{"compound": "ordered Hf0.5Ti1.5As", "space_group": "No. 107", "method": "r²SCAN", "absorption of a small sphere in water (400 to 700 nm) [μm²/μm³]": 17, "absorption of a small sphere in water (700 to 1350 nm) [μm²/μm³]": 5.0}
{"compound": "La2MgRh3Ge4", "space_group": "No. 115", "method": "r²SCAN", "nearest neighbours (Rh–Ge) [Å]": 2.47, "nearest neighbours (Mg–Ge) [Å]": 2.64, "nearest neighbours (La–Ge) [Å]": 3.29}